| compound | space group | system | method | remark | result | experimental value |
|---|---|---|---|---|---|---|
| K2HgSe2 | C2/m | - | r2SCAN | - | orientationally averaged effective hole mass (harmonic average) 1.195 m_e | - |
| cubic InN | - | +6.75% shear strain between [110] and [001] | HSE06 | - | calculated band gap 0.36 eV | unstrained InN (zincblende, F-43m): band gap = 0.61 eV (direct) |
| ordered PbSn3Se3.5S0.5 | Cm | - | r2SCAN | - | calculated band gap 0.75 eV | - |
| FePtPd3Ir3 | Pmm2 | spins parallel | PBEsol+SOC | - | net spin moment 0.41 Bohr magnetons per atom | - |
| NiPdSn2S6 | Cm | - | rev-vdW-DF2 | - | V/N 22.7 Å3/atom | - |
| Sr2HfNiO6 | P4/mmm | P4/mmm order with 67% unlike pairs | PBEsol | - | V/N 12.1 Å3/atom | - |
| CuAuBi2Te6 | Cm | +0.8% uniaxial strain along [001] | CHGNet 0.3.0 (machine-learned potential) | doubtful: it relaxed to a cell whose proportions differ from the given one's by over 8% | strain energy 0.070 meV per atom; uniaxial tensile stress (negative in compression) 0.077 GPa | - |
| Zr4NO | I4_1md | -1% uniaxial strain along [001] | PBEsol | - | strain energy 1.562 meV per atom; uniaxial tensile stress (negative in compression) -3.096 GPa | - |
| Te2Se | R3m | +2.4% biaxial strain in the (0001) plane | rev-vdW-DF2 | - | strain energy 6.927 meV per atom; mean in-plane stress (negative in compression) 1.484 GPa | - |
| Ga4AlInN6 | R3 | +2% biaxial strain in the (11-20) plane | HSE06 | - | a-axis length 5.660 Å; lattice constant c 16.00 Å; volumetric mass density 5.758 g/cm^3; mean nearest-neighbour distance 1.950 Å; smallest first-neighbour distance of gallium 1.947 Å; maximum first-shell bond length around gallium 2.018 Å | - |
| Ni3Cu3Sn2 | Pmmm | - | HSE06 | - | calculated band gap 0.00 eV | - |
| NbAg8 | I4/mmm | - | PBEsol | - | volumetric mass density 10.48 g/cm^3; mean nearest-neighbour distance 2.841 Å; a-axis length 8.794 Å; lattice constant c 3.916 Å; average of the 12 shortest interatomic distances from the Nb site 2.865 Å | - |
| Na2PbSnO4 | P-6m2 | - | rSCAN | - | density of states within about 0.2 eV of the Fermi energy 0.084 states/eV per atom | - |
| LaSH | P-6m2 | at 12 GPa | PBEsol+D3(BJ) | - | conduction-band effective mass 0.33 m_e | - |
| Nb3Zr2W3 | Immm | +1.2% shear strain between [100] and [001] | r2SCAN | - | mean nearest-neighbour distance 2.739 Å; smallest first-neighbour distance of tungsten 2.713 Å; maximum first-shell bond length around tungsten 3.537 Å | - |
| Zr3Ta3In2 | I4mm | - | r2SCAN | - | formation enthalpy -0.14 eV per atom | - |